Within r²SCAN+rVV10, the reaction O-Hf(NEt2)3* → O-HfH(NEt2)2* + EtN=CHMe (β-hydride elimination; following O-H* + Hf(NEt2)4 → O-Hf(NEt2)3* + HNEt2; the grafted Hf is bonded to one O and one OH of the surface) on hydroxylated α-cristobalite SiO2(101) with 4.9 single silanols per nm² (periodic surface cell, 1.63 nm²) (remark: not checked against measurements; other bonds change too) is found to have a reaction energy with products still adsorbed of 1.70 eV.
CFCO(ads) → CF(ads) + CO(ads) on Ru(0001) was studied in RPBE//rev-vdW-DF2 (remark: not checked against measurements), where its reaction energy with each species adsorbed separately equals -1.54 eV.
Within optB88-vdW//rev-vdW-DF2, the elementary step SiI3N(CH3)2* + * → N(CH3)2* + SiI3* on Si-terminated NbSi2(10-12) (remark: not checked against measurements) is found to have a reaction energy with each species adsorbed separately of -1.25 eV.
Within optB88-vdW//rev-vdW-DF2, the reaction CH3C(C)CH3* + O* → CH3C(C)CH2* + OH* on Mo(110) (remark: not checked against measurements) is found to have a reaction energy with each species adsorbed separately of 0.53 eV.
The reaction Ge-H* + Ge2H6 → Ge-GeH3* + GeH4 on H/Ge(100)-(2×1) at one H per dimer atom (simulation cell cross-section 1.28 nm²) was studied in HSE06-D3(BJ)//r²SCAN+rVV10 (remark: not checked against measurements), where its reaction energy with the products still adsorbed, referenced to the separated reactants equals -0.61 eV, its overall reaction energy, separated reactants to separated products equals -0.39 eV and its byproduct desorption energy, E_des equals 0.23 eV.
Within rev-vdW-DF2, the reaction Ta(NH)Br* → Ta(HBr)N* on N-terminated ε-TaN(10-11) (remark: this method puts whole depositions too far uphill) is found to have a reaction energy with each species adsorbed separately of 2.31 eV.
The reaction InCp → In* + C5H5* (InCp = (cyclopentadienyl)indium) on TiN(100) (clean surface) (simulation cell cross-section 1.16 nm²) was studied in r²SCAN+rVV10 (remark: not checked against measurements), where its reaction energy with the products still adsorbed, referenced to the separated reactants equals -1.28 eV.
The reaction Si-O + HF → Si-F + H-O of one molecule with one Si-O bond in amorphous silicon oxyfluoride (SiOF) whose F atomic fraction is 7% (represented by Si36F8O68) (one typical bond, r = 1.62 Å, θ(Si–O–Si) = 142°, nearest neighbors of attacked Si: 4 O, of leaving O: 2 Si) was studied in PBE0-D3(BJ) on r²SCAN+rVV10 geometries (remark: the same calculation in r2SCAN+rVV10 missed its lab check on reaction energies; the glass is a bond-switching model), where its energy change on reaction, starting from the free gas and the gas-free glass (negative when favoured) equals 0.19 eV.
Within RPBE//rev-vdW-DF2, the elementary step SiI2OCH3* + * → CH3O* + SiI2* on Si-terminated TaSi2(10-12) (remark: not checked against measurements) is found to have a reaction energy with each species adsorbed separately of 0.06 eV.
Within ωB97M-V//r²SCAN+rVV10 with a CCSD(T) cluster correction, the reaction SiH2(g) → SiH2* (addition to dangling bonds; the Si atom bridges the two sites) at the two atoms of one dimer (bare Ge and bare Ge) on Cl/Si(001)-(2×1), Cl-covered everywhere but the reaction site (periodic surface cell, 2.36 nm²) (remark: not checked against measurements; a structure isn't fully relaxed) is found to have an energy change on going from the separated reactants to the product of -3.38 eV.
Within r²SCAN+rVV10, the reaction HfCp(NMe2)3 → Hf(C5H5)(NMe2)2* + NMe2* (HfCp(NMe2)3 = (cyclopentadienyl)tris(dimethylamido)hafnium) at a full inhibitor layer of methanesulfonic acid (bound by MeSO3H → CH3SO3* + ½ H2; 5.4 per nm²) on bare (111) face of copper (simulation cell cross-section 1.48 nm²) (remark: not checked against measurements; a surface atom is drawn up, over an unknown barrier; includes a rearrangement of the surface; the inhibitors move aside, over an unknown barrier; the reference layer relaxed to a lower form) is found to have a reaction energy with the products still adsorbed, referenced to the separated reactants of 0.58 eV.
The reaction C2H4(g) → C2H4* (addition to dangling bonds; one C atom bonds to each site) at two neighbouring rebonded atoms at a step's foot (bare Si and bare Si) on clean vicinal Si(001)-2×1 with rebonded SB steps (periodic surface cell, 4.73 nm²) was studied in rev-vdW-DF2//r²SCAN+rVV10 (remark: not checked against measurements; a structure isn't fully relaxed; its electronic state is in doubt; the steps were kept buckled, though a level form with spins is lower in some methods), where its energy change on going from the separated reactants to the product equals -2.27 eV.